[r²SCAN] Ti6Co5 in No. 71, constrained to the Co5Al6 lattice: elastic Debye temperature = 402.3 K
[WC] ZnIrBa2S6 in No. 225: calculated band gap = 0.00 eV
[PBEsol] ZnIr2V in No. 123: density of states within about 0.2 eV of the Fermi level = 0.742 states/eV per atom, mean Fermi velocity = 5.050 10⁵ m/s, shear modulus (Hill average) = 102.8 GPa, Young's modulus (Hill average) = 271.7 GPa, elastic constant C11 = 431.5 GPa, elastic constant C12 = 130.0 GPa
[r²SCAN] ZrPbO3 in No. 167, +4.5% shear, axes [1-100] and [0001]: hole mass (harmonic mean over directions) = 0.800 m_e, median energy of the optical transitions = 6.588 eV, energy relative to the unstrained cell = 3.864 meV/atom, shear stress = 2.610 GPa
[r²SCAN] NiRb2F5 in No. 123, spin-unpolarized: density of states within about 0.4 eV of the Fermi level = 0.133 states/eV per atom, energy relative to the ferromagnetic start = 208.2 meV per Ni atom
[MS-B86bl] Zn3MgS3Te in No. 156 (remark: doubtful: it includes the strain energy of another functional's geometry): formation energy = -0.77 eV/atom
[MS1] AlB2 in P6/mmm, +2% uniaxial strain along [1-100]: density of states within about 0.2 eV of the Fermi level = 0.128 states/eV per atom, energy relative to the unstrained cell = 5.399 meV/atom, uniaxial stress, positive in tension = 10.13 GPa
[MACE-MPA-0+D3(BJ) (machine-learned potential)] NiSrH6 in No. 166 (remark: without LO-TO splitting): highest zone-center phonon = 1884 cm-1
[r2SCAN+D3(BJ)] C2H7N3S2 in No. 2, under 2 GPa (remark: doubtful): hole mass (harmonic mean over directions) = 3.633 m_e
[optB88-vdW] NbReS4 in R3m: density of states within about 0.2 eV of the Fermi level = 0.671 states/eV per atom
[r2SCAN+D3(BJ)] C8H14O4 in P1, at 1 GPa: hole mass (harmonic mean over directions) = 3.159 m_e
[HSE06] Zr5WZn2 in I4/mmm: density of states within about 0.2 eV of the Fermi level = 0.835 states/eV per atom, elastic constant C11 = 183.0 GPa, elastic constant C12 = 75.24 GPa, elastic constant C13 = 99.02 GPa, elastic constant C33 = 101.0 GPa, elastic constant C44 = 61.39 GPa
[vdW-DF3-opt2] K5H4Cl in No. 166: formation energy = -0.65 eV/atom
[r²SCAN] NbRuMo6 in P4/mmm: density of states within about 0.2 eV of the Fermi level = 0.832 states/eV per atom
[BEEF-vdW] V5Mn6Si in Cmmm (remark: doubtful): density of states within about 0.4 eV of the Fermi level = 0.661 states/eV per atom, spin polarisation near the Fermi level = -36.76 %, largest spin moment on one atom = 1.043 μB
[r²SCAN] Cr2NiScO6 in No. 146, uniaxial [11-20] strain of -2.4%: lattice constant c = 13.63 Å, density = 5.080 g/cm³, mean distance to the nearest neighbour = 1.933 Å, shortest distance from Sc to its first shell of neighbours = 2.014 Å, longest distance from Sc to its first shell of neighbours = 2.261 Å, mean transverse strain = 0.898 %